Computed values

With DFT (r2SCAN), we obtain for AuCu$_{3}$Sn$_{4}$ (space group P-3m1) (+0.5% uniaxial deformation along [11-20]) an average transverse strain of -0.199 %.